Computed values

Calculations on ZrTiN2 in Cm with r2SCAN yield a formation energy of -1.9 eV/atom.
Calculations on NiSb in P63/mmc (starting prototype: wurtzite) with PBEsol yield a formation energy of 0.1 eV/atom. In the lab, NiSb (γ, P63/mmc) shows a formation enthalpy of -66.2 kJ/mol.
With MACE-MPA-0 (machine-learned potential), we obtain for ZrPt7Si8 in Pm a formation energy of -0.6 eV/atom.
Calculations on Sr2ZrSnO6 in P4/mmm with PBEsol (remark: doubtful: it includes the strain energy of another functional's geometry) yield a formation energy of -2.8 eV/atom.
Calculations on HfCoGe in Pnma with PBE yield a formation energy of -0.7 eV/atom.
Calculations on FeZnO2 in P4mm with rVV10 yield a formation energy of -1.0 eV/atom.
Calculations on BaMgB8 in Pmn21 with PBE yield a formation energy of 0.0 eV/atom.
Calculations on AuInO2 in P4mm with MACE-MPA-0 (machine-learned potential) (remark: doubtful: it includes the strain energy of another functional's geometry) yield a formation energy of -0.4 eV/atom.